Calculated properties

| Compound | Symmetry | System | Functional | Result |
|---|---|---|---|---|
| LaYRu2Si2 | P4mm | Sr substituting for La, 12.5% Sr | vdW-DF-cx | density of states within about 0.4 eV of the Fermi level 0.648 states/eV per atom |
| ScFe4Ga intermetallic | F-43m | neutral missing Sc atom, 24-site supercell | HISS | density of states within about 0.4 eV of the Fermi level 0.348 states/eV per atom; spin polarisation near the Fermi level -15.23 %; net spin moment of the cell 44.89 μB; largest spin moment on one atom 3.092 μB |
| TaTi2SiC4 | P3m1 | - | rev-vdW-DF2 | density of states within about 0.4 eV of the Fermi level 0.247 states/eV per atom |
| FePt2 intermetallic | I41/amd | - | PBEsol | density of states within about 0.4 eV of the Fermi level 0.861 states/eV per atom; spin polarisation near the Fermi level -27.52 %; largest spin moment on one atom 3.033 μB |
| Zr6MoAg intermetallic | C2/m | - | MS1 | density of states within about 0.4 eV of the Fermi level 1.049 states/eV per atom |
| LiTi3O6 (lithium titanium oxide) | R3 | - | mBEEF | density of states within about 0.4 eV of the Fermi level 0.361 states/eV per atom; spin polarisation near the Fermi level 48.83 %; largest spin moment on one atom 0.417 μB |
| Mg5ZnGa2 intermetallic | P63/mmc | - | AM05 | density of states within about 0.4 eV of the Fermi level 0.288 states/eV per atom |
| LaNi2SbN | Cmcm | - | HSE03 | density of states within about 0.4 eV of the Fermi level 0.440 states/eV per atom |
| RbPdCuF5 (rubidium palladium copper fluoride) | Imma | - | r²SCAN | density of states within about 0.4 eV of the Fermi level 0.173 states/eV per atom; spin polarisation near the Fermi level -74.84 %; largest spin moment on one atom 0.740 μB |
| Pt5PdCo2Ni4 intermetallic | Imm2 | - | PBEsol | density of states within about 0.4 eV of the Fermi level 1.331 states/eV per atom; spin polarisation near the Fermi level -43.40 %; largest spin moment on one atom 1.954 μB |
| ZrNbW4 intermetallic | F-43m | Hf substituting for W, 1/16 substitution | PBEsol | density of states within about 0.4 eV of the Fermi level 0.514 states/eV per atom |
| MgLaScIn intermetallic | F-43m | - | r²SCAN | density of states within about 0.4 eV of the Fermi level 0.716 states/eV per atom |
| La5Pd5Zn2 intermetallic | C2/m | neutral missing La atom (10-fold site), 36-site supercell | HSEsol | density of states within about 0.4 eV of the Fermi level 0.561 states/eV per atom |
| Sc4FeCo3 intermetallic | I4/mmm | Rh substituting for Co (site 1 of 2), 1/12 substitution | AM05 | density of states within about 0.4 eV of the Fermi level 0.881 states/eV per atom |
| PdAg15 intermetallic | P-6m2 | - | HSE12 | density of states within about 0.4 eV of the Fermi level 0.233 states/eV per atom |
| Ba2WAlO6 (barium tungsten aluminum oxide) | I4/mmm | neutral interstitial O, 30-site supercell | BEEF-vdW | density of states within about 0.4 eV of the Fermi level 0.208 states/eV per atom |